First-principles data

We ran ωB97M-V//ωB97X-D3(BJ) on the gas-phase dissociation Hf(NMe2)3(O2CH)⁺ → Hf(NMe2)2(O2CH)⁺ + NMe2 (remark: not checked against measurements) and found that its dissociation energy at 0 K is 2.30 eV.
We ran r2SCAN+rVV10 on the reaction C(CH3)3* → H* + CH2C(CH3)2(g) (β-hydride elimination; the group's β H atom goes to a surface Sb atom that is bonded to its site) at two bonded surface atoms (Al-C(CH3)3 and bare Sb) on otherwise adsorbate-free AlSb(110) surface (1.61 nm² cell) and found that its transition-state Bader charge of the reacting Sb atom is -1.15 e, its transition-state Bader charge of the reacting Al atom is 1.92 e and its transition-state Bader charge of the reacting H atom is -0.18 e.
When an In atom (bonded to 5 O; to 6 O without the defect; 2.46 Å from the defect) at an O vacancy (charge +2; the missing O was bonded to 2 In and 2 Zn; nearest metals In at 2.3 Å, In at 2.5 Å, Zn at 2.5 Å, Zn at 2.7 Å and Zn at 2.8 Å) in amorphous indium gallium zinc oxide with an atomic ratio of In:Ga:Zn = 5:1:3 is calculated with r2SCAN (remark: not checked against measurements; a learned potential made the glass; includes a lasting rearrangement of the glass; without the cell's charged background, about 0.2 eV higher per unit of positive charge; with the core hole its sign may differ), the initial-state In 1s core-level shift (CLS) from the mean In binding energy in the defect-free film is 0.17 eV and the initial-state In 1s core-level binding energy shift relative to the same atom in the defect-free structure is 0.49 eV.
When a shorted capacitor of polar (Pca21) Hf0.5Zr0.5O2 (001) between Ti-ended TiN(111) electrodes (8 cation planes thick, ordered alloy, rock-salt TiN strained to fit the film, abrupt single-domain model, polarization counted from cubic fluorite, with 1/6 O removed for each outermost cation at its top interface, polarized toward the top interface) is calculated with r2SCAN+rVV10 (remark: not checked against measurements; a band edge is near the Fermi level in r2SCAN+rVV10, so carriers may spill into the film; electrons in the film probably pin an interface's barrier; the reference film became distorted at an interface), the n-type Schottky barrier shift at the top interface with respect to the stoichiometric case is -0.09 eV.
When a Zn atom (bonded to 4 O at 1.94 to 2.09 Å) in amorphous indium gallium zinc oxide with an atomic ratio of In:Ga:Zn = 1:3:6 (defect-free, quenched sample 5) is calculated with r2SCAN with semicore states (remark: such values missed their lab check; a learned potential made the glass), the nuclear quadrupole coupling constant C_Q of ⁶⁷Zn is 17.3 MHz.
We ran r2SCAN on a primary knock-on tungsten atom in tungsten(IV) sulfide (WS2) (2H polytype, bonded to 6 S, 150-atom cell at 0 K, at r2SCAN+rVV10's lattice, kicked along [0.69 0.31 -1 -0.51], 31° from pointing at a bonded neighbour, on a line that passes 1.2 Å from the S atom 2.1 Å ahead, one trajectory after a recoil of 17.2 eV) (remark: not checked against measurements) and found that its stored energy E_stored of the displacement damage after structural relaxation is 9.53 eV.
We ran r2SCAN+rVV10 on rev-vdW-DF2 geometries on an ordered monolayer of the thiol C2H6S (R-SH → RS* + ½ H2, R = ethyl) on bare RuAl(110) (3.19 molecules per nm², 2 per cell) (remark: this kind of calculation missed its lab check; r2SCAN+rVV10's magnetism here may be an artefact; such changes were mostly too negative) and found that its coating-induced work function change is -1.09 eV.
We ran DD-PBE0 on HSE06 geometries on the phosphorus-titanium pair (P_{Si}–Ti_{Hf}) in hafnon (hafnium(IV) silicate) (charge -2, spin 1/2, about C1 symmetry, nucleus: Ti with 7 O at 2.05 to 2.55 Å, part of the defect and with the most spin) and found that its Voronoi spin population of the atom is 0.923 electrons.
We ran G0W0@ωB97X-D3(BJ)//ωB97X-D3(BJ) on gaseous [MgF2]2 (name: magnesium difluoride dimer) and found that its ionisation energy of occupied level 1, counted from the highest, degenerate levels grouped is 13.5 eV.
We ran ωB97X-D3(BJ) on the gas-phase silylation reaction ScBr3 + SiHCl3 → Sc(SiCl3)Br2 + HBr (remark: an atom bridges the metal and another atom in the product) and found that its new Sc–Si bond length in the first product is 2.61 angstrom, its Mayer bond order of the first product's new scandium–silicon bond is 0.71 and its partial atomic charge (Hirshfeld) on Sc in product 1 is 0.43 e.
When the 10 O atoms (those within 4 Å of the defect) at an O vacancy (charge +2; the missing O was bonded to 1 In and 3 Zn; nearest metals Zn at 2.4 Å, In at 2.4 Å, Zn at 2.5 Å, Zn at 2.7 Å and Zn at 2.9 Å) in amorphous In-Zn-O with In:Zn = 1:3 is calculated with r2SCAN (remark: not checked against measurements; a learned potential made the glass; without the cell's charged background, about 0.2 eV higher per unit of positive charge), the mean initial-state O 1s core-level shift (CLS) in binding energy vs. the same atoms without the defect is 0.33 eV.
When Al on Zr's site next to N on O's site in HfZrO4 (space group Pc) (polar orthorhombic phase, Hf and Zr in alternate (001) planes, charge +3, at a 3-fold site of O, C1 symmetry) is calculated with HSE06 at r2SCAN's lattice, the ⟨d(N–O)⟩ over 2 O neighbors of the defect N is 1.332 angstrom and the ⟨d(Al–O)⟩ over 3 O neighbors of the defect Al is 1.826 angstrom.
We ran PBEsol on the Co solute atom at the (111) surface of cubic elemental rhodium (Rh) (space group Fm-3m) (unreconstructed, with the B step (close-packed, with a triangular microfacet), on the vicinal (332) surface with terraces 12.3 Å wide, one Co per 8.0 Å of step) (remark: the same calculation in r2SCAN+rVV10 missed its lab check) and found that its energetic preference for the best step site over the best terrace site (positive for accumulation at steps) is 0.14 eV, its ΔE_step per unit step length (Co, terrace → step) is -17 meV/Å, its dilute-limit Boltzmann estimate of log10(best step site occupancy/best terrace site occupancy) at 25 °C is 2.3, its dilute-limit Boltzmann estimate of log10(best step site occupancy/best terrace site occupancy) at 200 °C is 1.5 and its dilute-limit Boltzmann estimate of log10(best step site occupancy/best terrace site occupancy) at 400 °C is 1.0.
When K on B's site in BN (space group F-43m) is calculated with r2SCAN (remark: this charge state isn't settled), the potassium Bader net charge at a total defect charge of 0 is 0.74 e.
When the band of the skeletal bend at N bonded to two C and Hf (mixed with the skeletal bend at Hf bonded to three N and Si; the 3rd highest in wavenumber of 3 such; 2 modes per cell) at the reacting site after the step Si-H* + Hf(NEt2)4 → Si-Hf(NEt2)3* + HNEt2 on H-terminated Si(100)-(2×1) (one H per dimer atom) (1.2 nm² cell) is calculated with PBEsol (remark: the product may have lower forms), the ω_harm (intensity-weighted mean) is 374 cm⁻¹.
When an iridium interstitial in α-aluminum(III) oxide (space group R-3c) (in its lowest form at each charge) is calculated with HSE06 (remark: the same atoms are lower as another defect; not checked against measurements), the trace of the relaxation volume tensor for q = +3, E_F at the VBM is 19.8 Å^3, the trace of the relaxation volume tensor for q = +3, E_F at the CBM is 44.4 Å^3, the dE_f/dε_∥ ((001) biaxial strain, tension positive, charge state +3, E_F = E_VBM) is -24 meV/% and the strain coefficient of the formation energy for uniaxial stress along [100], tension positive, charge state q = +3, E_F = VBM is -8 meV/%.
When the reaction Hf-N + H2 → Hf-H + H-N of one molecule with one Hf-N bond in non-crystalline Hf2Si2O5N2 (at one 2.22 Å bond picked as typical, with the attacked Hf bonded to 3 O and 4 N, and the leaving N to 4 Hf at angles of 94°, 112° and 113° to the bond, in the product) is calculated with r2SCAN+rVV10 (remark: a learned potential made the glass; other bonds change too; the attacked bond doesn't fully break), the d(Hf–N) between the attacked and leaving atoms is 2.43 angstrom, the distance of the molecule's attacking hydrogen atom from the attacked hafnium atom is 2.11 angstrom, the distance of the transferred hydrogen from the incoming molecule's attacking hydrogen is 3.15 angstrom and the distance of the transferred hydrogen atom from the leaving nitrogen atom is 1.06 angstrom.
When the reaction AlH(CH3)2* → AlH(CH3)* + CH3* on Al/Ni-terminated NiAl(110) precovered with 2.4 (Cp) per nm² (1.64 nm² cell) is calculated with r2SCAN+rVV10//rev-vdW-DF2 (remark: the same calculation in rev-vdW-DF2 missed its lab check on clean surfaces' barriers; the search may have missed a lower arrangement of the layer; the clean surface's cell may differ in width), the transition-state destabilisation relative to the clean surface, both energies referenced to the gas (positive = less stable) is 0.36 eV.
We ran r2SCAN+rVV10 on an O atom (in C3H9O5Si; bonded to C and Si; accepting an H bond from O; one of 2 alike) of the adsorbed product of the step O-SiMe(OMe)2* + O3 → O-Si(OMe)2(OOOMe)* (earlier: SiMe(OMe)3 binds at O-H and loses OMe as MeOH) on low-cristobalite SiO2 (101) facet terminated by single silanols at 4.9/nm² (coverage 0.61 per nm²) (remark: the product may have lower forms) and found that its r(O-C) is 1.44 angstrom, its r(O-Si) is 1.62 angstrom, its H···A hydrogen-bond length (accepted from O) is 1.73 angstrom and its height above the topmost non-hydrogen atom of the adsorbate-free surface is 1.2 angstrom.
We ran harmonic transition-state theory on RPBE//rev-vdW-DF2 on the reaction Al(CH3CH(CH2)CH3)2(Me-amd)* → Al(CH3CH(CH2)CH3)(Me-amd)* + CH3CH(CH2)CH3* on Al-terminated Ni2Al3(10-11) (Me-amd: N,N'-dimethylacetamidinate) (remark: the barrier may be too low, as DFT didn't follow the whole path) and found that its base-10 logarithm of the forward reaction rate constant in s⁻¹ at 200 °C is 5.3, its base-10 logarithm of the forward reaction rate constant in s⁻¹ at 300 °C is 6.6, its base-10 logarithm of the forward reaction rate constant in s⁻¹ at 400 °C is 7.5, its log10 of the reverse reaction rate per site in s⁻¹ at unit coverages and 300 °C is -3.5 and its log₁₀ of the surface reaction probability per collision from the gas phase at 300 °C is -13.1.
When a surface O atom (bonded to H and Zr, and to Si of the adsorbate; 0.1 Å above the adsorbate-free surface's top heavy atom) beside intact adsorbed Si2H6 on hydroxyl-covered monoclinic ZrO2(-111) with a bridging OH density of 4.5 × 10¹⁴ cm⁻² (coverage 0.75 per nm²) is calculated with r2SCAN on r2SCAN+rVV10 geometries (remark: a bond of the surface opens), the ground-state Bader charge of O is -1.43 e and the Bader charge on core-ionised O, counting the hole's positive charge is -0.89 e.
When 8-formula-unit perovskite BaTiO3 supercell with 2 K for Ba and 2 Ta for Ti (one quasi-random cell, stress-free, space group Cm, pseudocubic axes a ≤ b ≤ c) is calculated with LDA (remark: the same calculation in r2SCAN+rVV10 missed its lab check; the cell is polar, so this may be a frozen ferroelectric's response), the soft-mode frequency ω_s in the a direction is 160 cm⁻¹, the ω_soft (E ∥ b) is 160 cm⁻¹, the wavenumber of the soft transverse optical phonon polarised along c is 169 cm⁻¹, the fraction of the a-axis ionic permittivity due to the soft mode is 0.10, the fraction of the b-axis ionic permittivity due to the soft mode is 0.10 and the relative weight of the soft mode in the phonon part of the permittivity (E ∥ c) is 0.46.
We ran ωB97M-V/C-PCM//B3LYP-D4 on the aqueous oxidation of the Si-Si bond of SiF-Si at a corner of a ten-atom cage cut from silicon and capped with H, as on a (111) face (a cluster model of silicon) by H2O2 with HCl (3 further explicit waters, etchant at 1 mol/L, its parts already together, multistep oxidation) (remark: this method missed its lab check; in ωB97M-V/SMD it lies below a neighboring minimum, so is no barrier from that side) and found that its G_rel of the Si–O bond-forming, H-transfer transition state TS1 (25 °C, zero at separated reactants) is 103.5 kJ/mol.
When the W adatom on Si-terminated C11b WSi2(112) (top atoms shifted to the lowest form found in the cut's own cell) is calculated with PBEsol (remark: the same calculation in r2SCAN missed its lab check on pure metals' adatoms; its lowest form is W on Si's site plus Si adatom; a lower path may exist; may depend on the cell's size; this form of the face wouldn't be stable in equilibrium; may not be converged with the cell's size), the sum of formation and migration energies for diffusion along [11-1], stoichiometric composition at 300 °C is 4.02 eV and the activation energy for diffusion perpendicular to [11-1] (formation + migration), stoichiometric crystal at 300 °C is 3.78 eV.